DFT results

amorphous InGaZnO₄ generated with a cooling rate of 270 K/ps, O atom (bonded to 2 Ga and 2 Zn; 3.41 Å from the defect) at interstitial H (charge +1; as a hydroxyl; nearest metals Ga at 2.5 Å, Zn at 2.5 Å, Ga at 2.7 Å, Ga at 3.4 Å and In at 3.4 Å) / r2SCAN (remark: not checked against measurements; a learned potential made the glass; without the cell's charged background, about 0.2 eV higher per unit of positive charge; with the core hole its sign may differ) / O 1s BE shift (initial state only) vs. mean O BE of the defect-free film 0.94 eV / initial-state ΔBE(O 1s) vs. the same atom without the defect 0.12 eV